DFT results

[r²SCAN] Fe2Al9 (space group P2_1/c): plasma frequency = 2.17 eV, rms Fermi velocity = 3.03 ×10⁵ m/s, resistivity times mean free path = 37.2 ×10⁻¹⁶ Ω m², lowest plasma frequency = 1.80 eV, highest plasma frequency = 2.71 eV, resistivity times mean free path along best axis = 26.6 ×10⁻¹⁶ Ω m²
[r²SCAN] Mg2NbPt9 (space group P4/mmm): plasma frequency = 4.00 eV, rms Fermi velocity = 3.56 ×10⁵ m/s, resistivity times mean free path = 12.3 ×10⁻¹⁶ Ω m², lowest plasma frequency = 3.45 eV, highest plasma frequency = 4.25 eV, resistivity times mean free path along best axis = 10.9 ×10⁻¹⁶ Ω m²